Simulation summary

Formula & Case & Theory & Remark & Gain of s electrons in the atom's sphere (relative to the same atom without the defect) \\
\hline
low-density a-InGaZnO$_{4}$ model with ρ = 5.24 g·cm⁻³ & Ga atom (with a share of the trapped electrons; neighbours O at 1.84, 2.00 and 2.08 Å; nearest metal Zn at 2.75 Å; 1.44 Å from the defect) at an O vacancy (charge 0; the missing O was bonded to 1 Ga and 2 Zn; nearest metals Ga at 1.4 Å, Zn at 1.6 Å, Zn at 2.4 Å, Zn at 3.2 Å and In at 3.5 Å) & DFT (r2SCAN) & a learned potential made the glass & 0.14 \\